DFT results

## wurtzite GaN with Sb on 8.33% of the cation sites, stress-free, one quasi-random Ga44Sb4N48 cell
PBEsol results
remark: not checked against measurements; the gap is narrow, which makes responses unsure
k_t²: 0.0 %

## anatase titania (I41/amd), H_i-N_O, ground-state structure at each charge state q
HSE06 results
remark: not checked against measurements
formation energy change ΔE_form of the defect in charge state 0 for a -1.5% hydrostatic change in cell volume: 45 meV
formation energy change ΔE_form of the defect in charge state 0 for a +1.5% hydrostatic change in cell volume: -46 meV
formation enthalpy change of the defect in charge state 0 with -2% equibiaxial strain in the (001) plane: 60 meV
formation enthalpy change of the defect in charge state 0 with +2% equibiaxial strain in the (001) plane: -84 meV
strain-induced shift in formation energy for the lowest-energy defect orientation, uniaxial stress along [100], -1% strain, q = 0: -3 meV
strain-induced shift in formation energy for the lowest-energy defect orientation, uniaxial stress along [100], +1% strain, q = 0: -34 meV

## Zr2Al2O7 with an amorphous structure, reaction Al-O + H2O → Al-OH + H-O of one molecule with one Al-O bond, at one 1.82 Å bond picked as typical, with the attacked Al bonded to 5 O, and the leaving O to 1 Al and 2 Zr at angles of 108° and 136° to the bond, before the molecule comes
r²SCAN+rVV10 results
remark: a learned potential made the glass
Bader charge on the attacked Al atom: 2.51 e
net Bader charge on the departing O: -1.40 e

## gaseous HfF4(py), py: pyridine
PBE0-D3(BJ) results
r_min(Hf–F), centre to ligand: 1.904 Å
largest Hf-F separation between central Hf and a ligand F: 1.915 Å
Hf-N bond distance, center to ligand: 2.411 Å
intrinsic atomic orbital charge on the central Hf: 1.90 e
Bader partial charge on the Hf centre: 2.82 e